DFT results

formula & space group & method & single-axis rms displacement u$_{rms}$ (Ca, 298 K) [Å] & single-axis rms displacement u$_{rms}$ (Sn, 298 K) [Å] & single-axis rms displacement u$_{rms}$ (N, 298 K) [Å] \\
\hline
Ca$_{7}$SnN$_{6}$ & Ibam, No. 72 & r2SCAN & 0.092 & 0.066 & 0.095 \\